Calculated properties

Calculations on TaSiCSn [R3m] with HSE06 hybrid DFT yield a calculated energy gap of 0.00 eV.
With HSE06 hybrid DFT, we obtain for BaBiO2Br [I4mm] (on the lattice of BaBiO2I) a calculated energy gap of 2.81 eV.